Computed values

Within r2SCAN, Fe2P-type Mn2P (space group P-62m) is found to have a lightness in the CIE L*a*b* color space of 77, an a* value of 0.00, a b* (CIELAB color) of 5 and a C* of 6.

ZrMnSi2 (space group Immm) was studied in r2SCAN, where its imaginary dielectric function ε_2 (interband only) at 0.5 eV equals 60, its imaginary dielectric function ε_2 (interband only) at 0.75 eV equals 48, its imaginary dielectric function ε_2 (interband only) at 1 eV equals 36, its imaginary dielectric function ε_2 (interband only) at 1.25 eV equals 31, its imaginary dielectric function ε_2 (interband only) at 1.5 eV equals 25 and its imaginary dielectric function ε_2 (interband only) at 2 eV equals 19.

CaInP (space group P4/nmm) was studied in r²SCAN+rVV10, where its density of states at the Fermi level equals 0.25 per eV per atom.

Within r2SCAN, PuOs4P12 (space group Im-3) is found to have a Pu magnetic moment of 4.76 μB and an Os magnetic moment of -0.08 μB.

Within r2SCAN, Na2Mn2CrS6 (space group C2/m) is found to have a volume magnetization μ_0M of 0.55 T and a DOS spin polarization at E_F of 100 %.

LaNi2SnSb (space group P4/nmm) was studied in r2SCAN, where its DOS at E_F with SOC equals 0.47 per eV per atom.

Ag5Cu2F12 (space group C2/m) was studied in r2SCAN, where its formation energy equals -1.45 eV atom⁻¹.

Zn2Sn3O8 (space group P6_3mc) was studied in r2SCAN, where its hydrostatic pressure coefficient of the energy gap equals 31.2 meV/GPa, its computed bandgap volume deformation potential α_V equals -4.06 eV, its computed direct-gap volume deformation potential a_V equals -4.02 eV and its modulus of hydrostatic compression equals 130 GPa.

TiVO3 (space group R3c) was studied in r²SCAN+U, where its B/G equals 2.36, its longitudinal wave velocity equals 8.07 km/s, its shear-wave speed c_s equals 4.20 km/s, its Debye sound velocity v_D equals 4.70 km/s, its Debye temperature T_D equals 641 K and its minimum lattice thermal conductivity equals 1.9 W/mK.

Within GW (G0W0@HSE06), Cu2BeSnTe4 (space group I-4) is found to have a VBM quasiparticle weight Z of 0.77 and a quasiparticle renormalization factor Z at the CBM of 0.79.

Y2Hf2O5Se2 (space group I4/mmm) was studied in r²SCAN shifted to the HSE06 gap, where its photon energy at which the direct absorption coefficient reaches 1 μm⁻¹ equals 3.11 eV, its computed energy difference ΔE (absorption onset minus band gap) equals 0.03 eV, its photon energy at which the direct absorption coefficient reaches 10 μm⁻¹ equals 4.26 eV, its direct absorption coefficient at 589 nm equals 0.00 per μm and its ideal solar conversion efficiency of a 0.5 micron thick PV cell without phonon-assisted absorption equals 2.8 %.

Cs3Ca2F7 (space group I4/mmm) was studied in r2SCAN, where its electron band mass equals 0.54 m₀.